* Ni$_{3}$Ga$_{2}$Sb$_{2}$ (No. 12), (110) surface plane, 3.6 Å film: DFT-PBE vacuum work function 4.39 eV
* Ni$_{3}$Fe, slab cut parallel to the (111) plane, about 10 Å thick: DFT-PBE vacuum work function 5.02 eV
* AgNiAl (No. 107), (110) surface plane, 4.2 Å film: DFT-r2SCAN vacuum work function 4.40 eV
* SrZn$_{2}$N$_{2}$ (No. 10), (110) surface plane, 7.6 Å film: DFT-PBEsol (remark: doubtful) vacuum work function 3.50 eV